{"formula": "Ge dangling bond back-bonded to three O atoms near the GeO2/Ge(001) interface", "case": "3.7 Å into the amorphous GeO2 from interface 2, total charge 0, reaction: Ge-H + H2O → Ge-OH + H2", "xc": "r²SCAN+rVV10 + transition-state theory with a kT/h prefactor", "remark": "one path at one site in one model; not checked against measurements", "common logarithm of the forward rate coefficient in s⁻¹, with zero-point correction, at 125 °C": -12.5, "common logarithm of the forward rate coefficient in s⁻¹, with zero-point correction, at 400 °C": -1.9}
{"formula": "Ga dangling bond backed by two As atoms and one O atom near the Al2O3 interface with the cation-terminated (001) face of In0.5Ga0.5As", "case": "0.5 Å into the In0.5Ga0.5As from interface 1, the upper cation-terminated (001) face of In0.5Ga0.5As against Al2O3, total charge 0, reaction: Ga• + H2 → Ga-H + H", "xc": "HISS + transition-state theory with a kT/h prefactor", "remark": "one path at one site in one model; the released atom ends up bonded, not free; not checked against measurements", "common logarithm of the forward rate coefficient in s⁻¹, with zero-point correction, at 125 °C": 1.9, "common logarithm of the forward rate coefficient in s⁻¹, with zero-point correction, at 400 °C": 6.6}
{"formula": "SiO2 on Si0.75Ge0.25(001) strained to the silicon lattice", "case": "Si dangling bond (backed by two Si and one Ge, a centre of the Pb family) near the interface, 0.9 Å into the Si0.75Ge0.25 from interface 1, total charge 0, reaction: Si• + HF → Si-F + H", "xc": "r²SCAN+rVV10 + transition-state theory with a kT/h prefactor", "remark": "one path at one site in one model; the released atom ends up bonded, not free; not checked against measurements", "common logarithm of the forward rate coefficient in s⁻¹, with zero-point correction, at 125 °C": -3.0, "common logarithm of the forward rate coefficient in s⁻¹, with zero-point correction, at 400 °C": 3.7}
{"formula": "V_O near the orthorhombic Hf0.5Zr0.5O2(100)/amorphous SiO2 interface", "case": "1.8 Å into the orthorhombic Hf0.5Zr0.5O2 from interface 1, total charge 0, reaction: the O vacancy + H2 → 2 H on its cations", "xc": "HISS + transition-state theory with a kT/h prefactor", "remark": "one path at one site in one model; an end point may not be fully relaxed; more than one step, with one saddle converged; not checked against measurements", "common logarithm of the forward rate coefficient in s⁻¹, with zero-point correction, at 125 °C": 5.7, "common logarithm of the forward rate coefficient in s⁻¹, with zero-point correction, at 400 °C": 8.9}
{"formula": "regular homopolar Si-Si bond near the SiO2/Si(001) interface", "case": "0.2 Å into the amorphous SiO2 from interface 2, total charge 0, reaction: Si-Si + H2 → Si-H + H-Si", "xc": "RPBE + transition-state theory with a kT/h prefactor", "remark": "one path at one site in one model; a route with other bond changes is lower; not checked against measurements", "common logarithm of the forward rate coefficient in s⁻¹, with zero-point correction, at 125 °C": -16.1, "common logarithm of the forward rate coefficient in s⁻¹, with zero-point correction, at 400 °C": -4.0, "log10 of the backward rate constant in s⁻¹, including ZPE correction, at 125 °C": -10.1, "log10 of the backward rate constant in s⁻¹, including ZPE correction, at 400 °C": -0.5}
{"formula": "near-interface Si dangling bond (back bonds: 2 N, 1 O) in Si4O5N2 on Si(001)", "case": "1.9 Å into the amorphous Si4O5N2 from interface 1, total charge 0, reaction: Si• + HCl → Si-Cl + H", "xc": "r²SCAN + transition-state theory with a kT/h prefactor", "remark": "one path at one site in one model; an end point may not be fully relaxed; not checked against measurements", "common logarithm of the forward rate coefficient in s⁻¹, with zero-point correction, at 125 °C": 4.1, "common logarithm of the forward rate coefficient in s⁻¹, with zero-point correction, at 400 °C": 7.9, "log10 of the backward rate constant in s⁻¹, including ZPE correction, at 125 °C": 6.4, "log10 of the backward rate constant in s⁻¹, including ZPE correction, at 400 °C": 9.3}
{"formula": "a Si dangling bond (backed by two Si and one O) near the interface of HfO2/SiO2 on Si(001)", "case": "0.5 Å into the Si from interface 4, the lower (001) face of Si against SiO2, total charge 0, reaction: Si-H + HCl → Si-Cl + H2", "xc": "r²SCAN + transition-state theory with a kT/h prefactor", "remark": "one path at one site in one model; not checked against measurements", "common logarithm of the forward rate coefficient in s⁻¹, with zero-point correction, at 125 °C": 1.8, "common logarithm of the forward rate coefficient in s⁻¹, with zero-point correction, at 400 °C": 6.6, "log10 of the backward rate constant in s⁻¹, including ZPE correction, at 125 °C": -2.8, "log10 of the backward rate constant in s⁻¹, including ZPE correction, at 400 °C": 3.9}
{"formula": "an N vacancy near the interface of Si3N4 on the polar faces of GaN", "case": "3.9 Å into the GaN from interface 1, the Ga face, (0001), of GaN against Si3N4, total charge +2, reaction: H in the N vacancy → the vacancy + H on a nearby anion", "xc": "HSE06 + transition-state theory with a kT/h prefactor", "remark": "one path at one site in one model; a higher saddle may be missing; not checked against measurements", "common logarithm of the forward rate coefficient in s⁻¹, with zero-point correction, at 125 °C": -15.6, "common logarithm of the forward rate coefficient in s⁻¹, with zero-point correction, at 400 °C": -3.7}
{"formula": "oxygen vacancy (V_O) close to the interface between amorphous SiO2 and amorphous InGaZnO4", "case": "2.2 Å into the amorphous InGaZnO4 from interface 2, total charge 0, reaction: the O vacancy + H2 → 2 H on its cations", "xc": "HISS + transition-state theory with a kT/h prefactor", "remark": "one path at one site in one model; not checked against measurements", "common logarithm of the forward rate coefficient in s⁻¹, with zero-point correction, at 125 °C": 2.6, "common logarithm of the forward rate coefficient in s⁻¹, with zero-point correction, at 400 °C": 7.1}
{"formula": "oxygen vacancy (V_O) close to the interface between amorphous HfO2 and amorphous In3GaZn2O8", "case": "0.5 Å into the amorphous In3GaZn2O8 from interface 2, total charge +1, reaction: H in the O vacancy → the vacancy + H on a nearby anion", "xc": "r²SCAN + transition-state theory with a kT/h prefactor", "remark": "one path at one site in one model; may include a change elsewhere in the stack; not checked against measurements", "common logarithm of the forward rate coefficient in s⁻¹, with zero-point correction, at 125 °C": -4.0, "common logarithm of the forward rate coefficient in s⁻¹, with zero-point correction, at 400 °C": 3.1}
{"formula": "a regular Al-O bond near the interface of Al2O3 on Ga-terminated GaAs(001)", "case": "1.2 Å into the amorphous Al2O3 from interface 1, the upper cation-terminated (001) face of GaAs against Al2O3, total charge 0, reaction: Al-O + H2 → Al-H + H-O", "xc": "r²SCAN+rVV10 + transition-state theory with a kT/h prefactor", "remark": "one path at one site in one model; not checked against measurements", "common logarithm of the forward rate coefficient in s⁻¹, with zero-point correction, at 125 °C": 2.3, "common logarithm of the forward rate coefficient in s⁻¹, with zero-point correction, at 400 °C": 6.8, "log10 of the backward rate constant in s⁻¹, including ZPE correction, at 125 °C": 10.4, "log10 of the backward rate constant in s⁻¹, including ZPE correction, at 400 °C": 11.6}
{"formula": "a Si dangling bond (backed by two Si and one O) near the interface of HfO2 on Si(001)", "case": "0.4 Å into the Si from interface 1, the upper (001) face of Si against HfO2, total charge 0, reaction: Si-H → bare Si + H on a nearby anion", "xc": "RPBE + transition-state theory with a kT/h prefactor", "remark": "one path at one site in one model; the same calculation in HSE06 missed its lab check", "common logarithm of the forward rate coefficient in s⁻¹, with zero-point correction, at 125 °C": -5.9, "common logarithm of the forward rate coefficient in s⁻¹, with zero-point correction, at 400 °C": 2.0}
{"formula": "a Si dangling bond (backed by two N and one O) near the interface of Si2N2O on Si(001)", "case": "3.4 Å into the amorphous Si2N2O from interface 2, total charge 0, reaction: Si-H → bare Si + H on a nearby anion", "xc": "RPBE + transition-state theory with a kT/h prefactor", "remark": "one path at one site in one model; a route with other bond changes is lower; not checked against measurements", "common logarithm of the forward rate coefficient in s⁻¹, with zero-point correction, at 125 °C": -19.4, "common logarithm of the forward rate coefficient in s⁻¹, with zero-point correction, at 400 °C": -6.0, "log10 of the backward rate constant in s⁻¹, including ZPE correction, at 125 °C": 9.0, "log10 of the backward rate constant in s⁻¹, including ZPE correction, at 400 °C": 10.8}
{"formula": "Si dangling bond back-bonded to three C atoms near the interface of SiO2 on the polar (0001) and (000-1) faces of 4H-SiC", "case": "0.8 Å into the 4H-SiC from interface 1, the Si face, (0001), of 4H-SiC against SiO2, total charge 0, reaction: Si• + HF → Si-F + H", "xc": "RPBE + transition-state theory with a kT/h prefactor", "remark": "one path at one site in one model; the released atom ends up bonded, not free; more than one step, with one saddle converged; not checked against measurements", "common logarithm of the forward rate coefficient in s⁻¹, with zero-point correction, at 125 °C": -2.2, "common logarithm of the forward rate coefficient in s⁻¹, with zero-point correction, at 400 °C": 4.2, "log10 of the backward rate constant in s⁻¹, including ZPE correction, at 125 °C": -17.8, "log10 of the backward rate constant in s⁻¹, including ZPE correction, at 400 °C": -5.0}
{"formula": "oxygen vacancy (V_O) close to the interface between amorphous HfO2 and amorphous InGaZnO4", "case": "0.1 Å into the amorphous InGaZnO4 from interface 2, total charge +1, reaction: H in the O vacancy → the vacancy + H on a nearby anion", "xc": "HSE06 + transition-state theory with a kT/h prefactor", "remark": "one path at one site in one model; not checked against measurements", "common logarithm of the forward rate coefficient in s⁻¹, with zero-point correction, at 125 °C": -2.7, "common logarithm of the forward rate coefficient in s⁻¹, with zero-point correction, at 400 °C": 3.9}
{"formula": "Si DB (back bonds: 2 Ge, 1 Si) near the HfO2/SiO2/Si0.75Ge0.25(001) interface (Si0.75Ge0.25 pseudomorphic to Si)", "case": "0.6 Å into the Si0.75Ge0.25 from interface 4, the lower (001) face of Si0.75Ge0.25 against SiO2, total charge -1, reaction: Si-H + H in a bond of the channel → bare Si + H2", "xc": "HSE06 + transition-state theory with a kT/h prefactor", "remark": "one path at one site in one model; the bonds that change differ from those named; this method missed its lab check", "common logarithm of the forward rate coefficient in s⁻¹, with zero-point correction, at 125 °C": 0.3, "common logarithm of the forward rate coefficient in s⁻¹, with zero-point correction, at 400 °C": 5.7, "log10 of the backward rate constant in s⁻¹, including ZPE correction, at 125 °C": 8.4, "log10 of the backward rate constant in s⁻¹, including ZPE correction, at 400 °C": 10.5}